Calculated properties

Calculations on thermal ALD of Ni2Al3 on Al-terminated Ni2Al3(10-11) from NiCl2, then AlI3, then H2 (doses: 10 Pa for 2 s then 100 Pa for 10 s then 100 Pa for 10 s, with 5 s purges) with a mean-field microkinetic model on optB88-vdW//rev-vdW-DF2 (worse than guessing on published processes) (remark: this model missed its lab check; growth may be false or begin too cold, as the functionals may put it too far downhill; growth from the precursor alone may be false; no growth of Ni2Al3, with solid NiCl2 favoured) yield a net per-cycle Al growth at 200 °C of 0.00 atoms/nm² and a net per-cycle Ni growth at 200 °C of 0.056 atoms/nm².